DFT results

1. titanium tungsten selenide (TiW4Se10) [P-3m1, trigonal]: HSE06 (remark: doubtful: it includes the strain energy of another functional's geometry) formation energy -0.48 eV atom⁻¹
2. MnCo2Mg3 [P4/mmm]: rVV10 (remark: doubtful: it includes the strain energy of another functional's geometry) formation energy 0.25 eV atom⁻¹
3. barium gallium oxide (BaGa4O7) [Pmn21, orthorhombic]: HSE06 formation energy -2.20 eV atom⁻¹
4. TaCu3 [Fm-3m]: AM05 formation energy 0.12 eV atom⁻¹